Simulation summary

formula, symmetry, system, theory, result, experiment
SrI2O6, No. 147, -, r2SCAN+rVV10, enthalpy of formation -1.16 eV/atom, "SrI2O6 (triclinic, P-1): formation enthalpy -1060 kJ/mol"
InGe2Se2Br3, No. 160, -, r2SCAN+rVV10, largest principal effective mass of holes 11.83 m₀; energy separation to the next band at the valence band maximum 0.47 eV; minimum energy separation to the next conduction band for states near the CBM 1.30 eV; minimum splitting between the top two valence bands near the VBM 0.41 eV; average in-plane hole effective mass 0.86 m₀, -
NbS2ICl, No. 2, -, "r2SCAN, of the electrons alone", refractive index n 2.392; linear birefringence 0.477, -
AlGaN2, No. 156, -, r2SCAN meta-GGA, magnetic moment per atom 0.00 μ_B/atom, -
CdSb2S4, No. 12, -, r2SCAN+D4, density ρ 4.24 g/cm3; formation energy ΔEcp relative to the most competing phases 25 meV atom⁻¹, -
In2Mg4Cs2P3, No. 139, "wavelength: 633, thickness: 10", "r2SCAN, from the optical spectrum", "ωp,intra 4.12 eV", -
Sb2SiO5, C2/c, -, "r2SCAN, of the electrons alone, at long wavelengths", refractive index n 1.854; linear birefringence 0.260, -
Y2C6O12, No. 12, -, HSE06 hybrid DFT, enthalpy of formation -1.84 eV/atom, -